DFT results

DFT (PBEsol) gives a GdZnSi(11-20) slab in P-6m2 (10.2-Å-thick slab) a density of states N(E) averaged over approximately EF ± 0.2 eV of 0.700 states/eV per atom, a spin polarization ratio near the Fermi energy of -14.06 % and a maximum site-projected spin moment of 6.849 Bohr magnetons.
DFT-LDA predicts that the (10-10) surface of Ge3C in P63mc (6.2 Å film) (remark: doubtful: it includes the strain energy of another functional's geometry) has a surface energy of 0.89 J/m².
DFT (PBEsol) predicts that an anti-CdCl2-type Cs2O(11-20) slab in R-3m (14.4-Å-thick slab) has an EA of 1.39 eV. In the lab, Cs2O (R-3m) shows an electron affinity of 0.6 eV (approximate).
DFT (PBE) gives a MoRu3(0001) slab in P6_3/mmc (10.7-Å-thick slab) a work function of 4.63 eV.
DFT-LDA gives hexagonal close-packed Lu a density of states N(E) averaged over approximately EF ± 0.2 eV of 1.645 states/eV per atom and a mean Fermi speed of 3.025 10⁵ m/s.
DFT (PBEsol) gives a Ta3GeSi5(001) slab in C2 (6.6-Å-thick slab) a density of states N(E) averaged over approximately EF ± 0.2 eV of 0.810 states/eV per atom.
PBE+rVV10L predicts that Sb at the Se position (site 1 of 3) in SnPtSSe3 in P3m1 (site fraction 1/12) has a density of states N(E) averaged over approximately EF ± 0.4 eV of 0.293 states/eV per atom.
HSE06@PBE gives a CuPt-ordered Ga0.5Al0.5As(11-20) slab in R3m (8.1-Å-thick slab) an EA of 3.78 eV.